{"compound": "BH2N(C(CH3)(NCH3))(CH3) adsorbed on Ru(10-11)", "method": "optB88-vdW//rev-vdW-DF2", "remark": "the same calculation in rev-vdW-DF2 missed its lab check", "binding energy to the surface (negative if bound) [eV]": -3.57, "formation energy relative to BH3(g), NH3(g), CH4(g) and H2(g) [eV]": -0.49}
{"compound": "HfCl4(ads) on β-Si3N4(0001), surface termination 6.0 OH/nm² + 6.0 NH/nm²", "system": "coverage 0.67 per nm², intact", "method": "r2SCAN+rVV10", "remark": "not checked against measurements; the surface is metastable, as it has a lower form; a bond of the surface opens", "ΔE_ads (negative means binding) [eV]": -1.46}
{"compound": "HfCp(NMe2)3 adsorbed on Ge(100)-(2×1), with one H on each dimer atom", "system": "coverage 0.78 per nm², intact", "method": "HSE06-D3//r2SCAN+rVV10", "remark": "not checked against measurements", "ΔE_ads (negative means binding) [eV]": -0.87}
{"compound": "SiF2(ads) on surface-fluorinated α-phase Al2O3(0001) with 15.3 bridging F per 100 Å²", "system": "coverage 0.73 per nm², intact", "method": "r2SCAN+rVV10", "remark": "not checked against measurements", "ΔE_ads (negative means binding) [eV]": -0.25}
{"compound": "GaEt3 adsorbed on hydroxylated rutile SnO2(110), with 4.7 terminal OH and 4.7 bridging OH per nm²", "system": "coverage 0.78 per nm², intact", "method": "RPBE-D3//r2SCAN+rVV10", "remark": "not checked against measurements; the gap nearly closes, so it's sensitive to the cell and method; depends on the slab's thickness; at best metastable, as a reacted form is lower in r2SCAN+rVV10", "ΔE_ads (negative means binding) [eV]": -0.82}
{"compound": "HCN on Hf/N-terminated HfN(100)", "method": "RPBE//rev-vdW-DF2", "remark": "the same calculation in rev-vdW-DF2 missed its lab check; the program warned about an electronic state", "binding energy to the surface (negative if bound) [eV]": -1.29, "formation energy relative to CH4(g), NH3(g) and H2(g) [eV]": 1.91}
{"compound": "AlCl3 adsorbed on hydroxylated monoclinic HfO2(-111), with 2.3 terminal OH, 2.3 bridging OH and 2.3 H2O per nm²", "system": "coverage 0.76 per nm², intact", "method": "r2SCAN+rVV10 in VASP", "remark": "not checked against measurements; counts from the monomer, though the vapour can be largely dimers; a bond of the surface opens", "ΔE_ads (negative means binding) [eV]": -3.03}
{"compound": "Ni(CO)4 adsorbed on Al/Ni-terminated NiAl(110) precovered with 22.4 Ni per nm²", "system": "0.94 nm² cell", "method": "r2SCAN+rVV10//rev-vdW-DF2", "remark": "the same calculation in rev-vdW-DF2 missed its lab check on clean surfaces; the surface itself rearranges; may include the slab's own magnetism; an adsorbed state may be short-lived; it may split as it lands", "binding energy to the surface (negative if bound) [eV]": -3.11}
{"compound": "butanal adsorbed on Co(0001), with a full layer of H in fcc hollows", "system": "coverage 1.19 per nm², intact", "method": "r2SCAN+rVV10", "remark": "not checked against measurements; at best metastable, as a reacted form is lower in r2SCAN+rVV10", "ΔE_ads (negative means binding) [eV]": -0.48}
{"compound": "CoCp2 adsorbed on amorphous SiO2 with 4.1 Si-CH3 per nm²", "system": "coverage 0.69 per nm², intact", "method": "ωB97M-V//r2SCAN+rVV10", "remark": "not checked against measurements; one small patch, and a learned potential made the glass", "ΔE_ads (negative means binding) [eV]": -0.57}
{"compound": "HCHO_ads on iridium (211)", "method": "rev-vdW-DF2", "remark": "this method missed its lab check", "binding energy to the surface (negative if bound) [eV]": -1.80, "formation energy relative to CH4(g), H2O(g) and H2(g) [eV]": 0.54}
{"compound": "AlMe3 adsorbed on amorphous Ta2O5 with 4.7 OH per nm²", "system": "coverage 0.79 per nm², intact", "method": "HSE06-D3//r2SCAN+rVV10", "remark": "not checked against measurements; one small patch, and a learned potential made the glass; counts from the monomer, though the vapour can be largely dimers; the surface is metastable, as it has a lower form", "ΔE_ads (negative means binding) [eV]": -1.89}
{"compound": "Al(CH3)ClI on the Al-terminated (001) surface of θ-phase CuAl2", "method": "RPBE//rev-vdW-DF2", "remark": "the same calculation in rev-vdW-DF2 missed its lab check", "binding energy to the surface (negative if bound) [eV]": -1.05, "formation energy with Al(s), CH4(g), HCl(g), HI(g) and H2(g) as reference species [eV]": -2.37}
{"compound": "GaEt3 adsorbed on hydroxylated wurtzite ZnO(0001), with 5.6 bridging OH per nm²", "system": "coverage 0.92 per nm², intact", "method": "RPBE-D3//r2SCAN+rVV10", "remark": "not checked against measurements; the slab has an unscreened polarization field; at best metastable, as a reacted form is lower in r2SCAN+rVV10; a bond of the surface opens", "ΔE_ads (negative means binding) [eV]": -1.80}
{"compound": "AlMe3 adsorbed on amorphous InGaZnO4 with 6.9 OH per nm²", "system": "coverage 0.86 per nm², intact", "method": "r2SCAN+rVV10", "remark": "not checked against measurements; one small patch, and a learned potential made the glass; counts from the monomer, though the vapour can be largely dimers; the surface is metastable, as it has a lower form; at best metastable, as a reacted form is lower in r2SCAN+rVV10", "ΔE_ads (negative means binding) [eV]": -1.85}
{"compound": "AlMe2Cl adsorbed on the bare ZrN(100) surface", "system": "coverage 0.73 per nm², intact", "method": "rev-vdW-DF2", "remark": "the same calculation in r2SCAN+rVV10 missed its lab check; counts from the monomer, though the vapour can be largely dimers", "ΔE_ads (negative means binding) [eV]": -2.52}
{"compound": "atomic H adsorbed on clean Si(100)-p(2×2) with buckled dimers", "system": "coverage 0.85 per nm²", "method": "ωB97M-V//r2SCAN+rVV10", "remark": "the same calculation in r2SCAN+rVV10 missed its lab check", "ΔE_ads (negative means binding) [eV]": -3.24, "adsorption energy with respect to 1/2 H2(g) [eV]": -0.88}
{"compound": "CH2CHOH adsorbed on W(110)", "method": "r2SCAN+rVV10//rev-vdW-DF2", "remark": "the same calculation in rev-vdW-DF2 missed its lab check", "binding energy to the surface (negative if bound) [eV]": -2.34, "formation energy relative to CH4(g), H2O(g) and H2(g) [eV]": 0.94}
{"compound": "H2O/H:4H-SiC(000-1), with each top-layer C bonded to a single H", "system": "coverage 1.02 per nm², intact", "method": "RPA@PBEsol//r2SCAN+rVV10", "remark": "not checked against measurements", "ΔE_ads (negative means binding) [eV]": -0.08}
{"compound": "PF3 adsorbed on Mo(110)", "method": "r2SCAN+rVV10//rev-vdW-DF2", "remark": "the same calculation in rev-vdW-DF2 missed its lab check", "binding energy to the surface (negative if bound) [eV]": -1.88, "formation energy relative to HF(g), PH3(g) and H2(g) [eV]": -3.28}
{"compound": "NbCl5 on clean monoclinic ZrO2(-111)", "system": "coverage 0.75 per nm², intact", "method": "ωB97M-V//r2SCAN+rVV10", "remark": "not checked against measurements", "ΔE_ads (negative means binding) [eV]": -3.63}
{"compound": "Si2H6 adsorbed on Si-terminated IrSi(011) (axes b < a < c)", "method": "rev-vdW-DF2", "remark": "this method missed its lab check; some starts fell apart, so it may be short-lived", "binding energy to the surface (negative if bound) [eV]": -0.45, "E_f (vs. SiH4(g), H2(g)) [eV]": -0.34}
{"compound": "Ti(OMe)4 adsorbed on bare cubic TaN(100), distorted", "system": "coverage 0.65 per nm², intact", "method": "r2SCAN+rVV10", "remark": "this method missed its lab check; the thin slab distorts; counts from the monomer, though the vapour can be largely dimers; the surface is metastable, as it has a lower form", "ΔE_ads (negative means binding) [eV]": -5.31}
{"compound": "Hf(NMe2)4 adsorbed on hydroxylated hexagonal La2O3(0001), with 10.0 OH per nm²", "system": "coverage 0.83 per nm², intact", "method": "RPBE-D3//r2SCAN+rVV10", "remark": "not checked against measurements; one of several forms of this termination; the surface is metastable, as it has a lower form", "ΔE_ads (negative means binding) [eV]": -1.93}